First-principles data

PBEsol gives AlGa3As2Sb2 (space group Pmm2) (-0.8% (100) biaxial strain) (remark: doubtful: the gap is so narrow that the bands may be crossed or inverted) a calculated Eg (direct) of 0.099 eV.
HISS predicts that Mo2AsP (space group Pmc21) has a V/N of 14.9 Å^3/atom.
PET-MAD-S 1.6 (machine-learned potential) gives Pt2Ni2CuRu3 (space group Fmmm) (-1% biaxial strain in the (001) plane) an energy relative to the unstrained structure of 2.696 meV per atom and a direction-averaged in-plane stress σip (positive for tension) of -3.429 GPa.
PET-OMat-S (machine-learned potential) predicts that Zn2RhGd3 (space group P4/mmm) (remark: without LO-TO splitting) has a maximum zone-center phonon frequency (no LO-TO splitting) of 127 1/cm.